DFT results

MnFeCo₃Ni₃ intermetallic (space group Cccm), (001) biaxial strain, ε = +1% / DFT-r2SCAN / d_max from Fe to its first coordination shell: 2.521 Å / εzz (z normal to the (001) plane): -1.539 %